First-principles data

When SrCu3O4 in #65 is calculated with r2SCAN meta-GGA, the volume is 13.3 Å³/atom.

We ran DFT (PBEsol) on CdHgZn2Se4 in #111 and found that its volume is 25.2 Å³/atom.

We ran r2SCAN meta-GGA on Si2GeSn in #156 and found that its volume is 24.1 Å³/atom.

We ran DFT-LDA on TeBr3 in #8 (at 1 gigapascals) and found that its volume is 29.2 Å³/atom.